Calculated properties

## alpha-Al₂O₃ in No. 167, complex formed by an yttrium substitutional on aluminum and a native oxygen interstitial, charge -1, spin 1/2, about C1 symmetry, nucleus: O with 4 Al at 1.85 to 1.98 Å, 2.23 Å from the atom with the most spin
PBEsol on HSE06 geometries results
remark: this charge is never the stable one
isotropic ¹⁷O hyperfine coupling a: -22.6 MHz
axial ¹⁷O hyperfine coupling b (A∥ = a + 2b): -7.20 MHz
quadrupole coupling eQVzz/h of ¹⁷O: 1.90 MHz
net spin on the atom (in its Voronoi cell): 0.042 electrons

## monoclinic ZrO₂ in No. 14, complex formed by a chlorine substitutional on oxygen and a lanthanum substitutional on zirconium, charge +1, spin 1/2, on the O site with 3 Zr at a mean 2.09 Å, about C1 symmetry, nucleus: O with 4 Zr at 2.17 to 2.28 Å, 2.8 Å from the atom with the most spin
hybrid DFT (HSE06) results
remark: this charge is never the stable one
isotropic ¹⁷O hyperfine coupling a: -5.24 MHz
axial ¹⁷O hyperfine coupling b (A∥ = a + 2b): -4.21 MHz
quadrupole coupling eQVzz/h of ¹⁷O: -0.94 MHz
field-gradient asymmetry η: 0.39
net spin on the atom (in its Voronoi cell): 0.022 electrons
net s spin on the atom (in its PAW sphere): 0.001 electrons

## monoclinic HfO2 in P21/c, interstitial Ag, charge 0, spin 1/2, about C1 symmetry, nucleus: O with 3 Hf at 2.03 to 2.15 Å, 2.56 Å from the atom with the most spin
PBEsol on HSE06 geometries results
remark: this charge is never the stable one
isotropic ¹⁷O hyperfine coupling a: -7.97 MHz
axial ¹⁷O hyperfine coupling b (A∥ = a + 2b): -6.86 MHz
net spin on the atom (in its Voronoi cell): 0.055 electrons